First-principles data

r2SCAN+D3(BJ)-ATM run on tetragonal ScPdCuGe2 (I-4m2), biaxially strained by -2.4% in the (001) plane finished: density of states within about 0.2 eV of the Fermi level = 0.348 states/eV per atom, energy relative to the unstrained cell = 10.07 meV/atom, mean in-plane stress, positive in tension = -4.287 GPa
r2SCAN-L run on orthorhombic Zr3Ti3Te4 (Amm2), +1% uniaxial strain parallel to [100] (remark: doubtful) finished: density of states within about 0.2 eV of the Fermi level = 0.521 states/eV per atom
AM05 run on orthorhombic Pt3Rh (Cmmm) finished: density of states within about 0.2 eV of the Fermi level = 1.809 states/eV per atom, mean Fermi velocity = 3.406 10⁵ m/s
BEEF-vdW run on RhIn6 (P4/mmm) finished: density of states within about 0.2 eV of the Fermi level = 0.531 states/eV per atom